Simulation summary

According to DFT (PBEsol), ZnCr2Sc (#129) (compare: mixture) has a volume calculated with the PBEsol functional of 14.37 Å³ per atom, a formation energy calculated with the PBEsol functional of -0.038 eV/atom and a largest atomic magnetic moment calculated with the PBEsol functional of 1.29 Bohr magnetons.